First-principles data

trigonal WSi3C4 (P3m1, no. 156) was studied in MS2 (remark: doubtful: it includes the strain energy of another functional's geometry), where its heat of formation equals 0.13 eV per atom.

Within PBE, trigonal In3AlGa2P3As3 (P31m, no. 157) (P31m ordering, 33% unlike pairs) is found to have a heat of formation of -0.28 eV per atom.

Within rev-vdW-DF2, rhombohedral PbGeP2 (R3m, no. 160) is found to have a heat of formation of 0.14 eV per atom.

Within rSCAN, monoclinic ordered Sn0.25Ge0.75Se (Pm, no. 6) (remark: doubtful: it includes the strain energy of another functional's geometry) is found to have a heat of formation of -0.24 eV per atom.

Within rVV10, rhombohedral HfTa2Nb2C5 (R3m, no. 160) (remark: doubtful: it includes the strain energy of another functional's geometry) is found to have a heat of formation of -0.65 eV per atom.

Within PBE, Ga5BN3P3 (Cm) is found to have a heat of formation of -0.11 eV per atom.

Within vdW-DF-cx, hexagonal InVP2Br2 (P-6m2, no. 187) is found to have a heat of formation of -0.50 eV per atom.

Within SevenNet-l3i5 (machine-learned potential), Sr2RuNbO6 (I4/m) is found to have a heat of formation of -2.36 eV per atom.